DFT results

Sr$_{2}$OCN$_{2}$ (R$\bar{3}$m, no. 166)
functional: diffusion Monte Carlo on cohesion (with LDA's fixed nodes)
DMC atomization energy per atom: 5.51 eV atom⁻¹

tetragonal CuSrO$_{2}$, (112) facet
functional: r2SCAN meta-GGA
ionisation energy: 4.3 eV